With r2SCAN, we obtain for HfSi2N4 (No. 4) an E_f of -1.4 eV atom⁻¹.
With r2SCAN, we obtain for LuSc3O6 (No. 11) an E_f of -3.8 eV atom⁻¹.
Calculations on HfTi2Nb5Se12 (No. 150) with r2SCAN+rVV10 yield an E_f of -1.2 eV atom⁻¹.
With r2SCAN, we obtain for MnNb12O11 (No. 139) an E_f of -1.8 eV atom⁻¹.
With r2SCAN+rVV10, we obtain for Rh2RuTe6 (No. 62) an E_f of -0.4 eV atom⁻¹.
Calculations on CuSi3 (R-3m) with r2SCAN yield an E_f of 0.0 eV atom⁻¹.
Calculations on CaAlSn5 (No. 166) with r2SCAN yield an E_f of -0.2 eV atom⁻¹.
With r2SCAN+rVV10, we obtain for Zr2PtSb4 (No. 11) an E_f of -0.7 eV atom⁻¹.
With r2SCAN, we obtain for Ba6AuScHf2Ti2O18 (No. 139) an E_f of -3.1 eV atom⁻¹.
Calculations on BaZrSnO5 (R3m) with r2SCAN yield an E_f of -2.9 eV atom⁻¹.
With r2SCAN, we obtain for maghrebite (MgAl2(AsO4)2(OH)2·8H2O) an E_f of -1.5 eV atom⁻¹.
Calculations on BaCr2Te4 (C2/m) with r2SCAN yield an E_f of -0.9 eV atom⁻¹.
With r2SCAN+rVV10, we obtain for VSb3S6 (Cmcm) an E_f of -0.4 eV atom⁻¹.
Calculations on Na2MgMn2P2F2 (No. 139) with r2SCAN yield an E_f of -1.7 eV atom⁻¹.
Calculations on Mo2CoNiPt3 (No. 59) with r2SCAN yield an E_f of -0.2 eV atom⁻¹.
With r2SCAN+rVV10, we obtain for FrDy2AlO5 (P21/c) an E_f of -3.4 eV atom⁻¹.
Calculations on ZnGe2(NH3)2(CH3)2SeS3 (No. 1) with HSE06 yield an E_f of -0.4 eV atom⁻¹.
With r2SCAN, we obtain for Ti2CrSn4 (No. 2) an E_f of -0.2 eV atom⁻¹.
With r2SCAN, we obtain for GdIn2O4 (No. 185) an E_f of -2.4 eV atom⁻¹.
Calculations on Ba4Mo2ReO12 (No. 166) with r2SCAN+U yield an E_f of -2.6 eV atom⁻¹.
With r2SCAN+U, we obtain for Ca3Ti2O6 (No. 12) an E_f of -3.1 eV atom⁻¹.
Calculations on AlWO5 (No. 4) with r2SCAN+rVV10 yield an E_f of -2.5 eV atom⁻¹.
With r2SCAN+rVV10, we obtain for Bi2MnSnS6 (P21/c) an E_f of -0.6 eV atom⁻¹.
With r2SCAN+rVV10, we obtain for CsScGeS4 (No. 23) an E_f of -1.3 eV atom⁻¹.
Calculations on SrTiO2(TeO3) (No. 4) with r2SCAN yield an E_f of -2.5 eV atom⁻¹.
Calculations on Cu2IrO5 (No. 15) with r2SCAN yield an E_f of -0.7 eV atom⁻¹.
Calculations on AlHfBO5 (No. 12) with r2SCAN yield an E_f of -3.2 eV atom⁻¹.
With r2SCAN, we obtain for SrMgPF (No. 166) an E_f of -2.3 eV atom⁻¹.
Calculations on YMnAl4 (F-43m) with r2SCAN yield an E_f of -0.2 eV atom⁻¹.
Calculations on Y12Fe5Pb (No. 71) with LDA yield an E_f of -0.1 eV atom⁻¹.
Calculations on LiHgPb2 (No. 99) with r2SCAN yield an E_f of -0.2 eV atom⁻¹.
Calculations on ZnPdGa2Te5 (No. 156) with r2SCAN+rVV10 yield an E_f of -0.4 eV atom⁻¹.